Task: estimate the DFT-r2SCAN result for scandium aluminate perovskite (partner: Ni(111)).
Answer: r2SCAN work of adhesion to Ni(111) 0.89 J/m², ratio of work of adhesion to work of cohesion for the interface with Ni(111) (DFT-r2SCAN) 0.21 and γ_int with Ni(111) (r2SCAN) 3.25 J/m²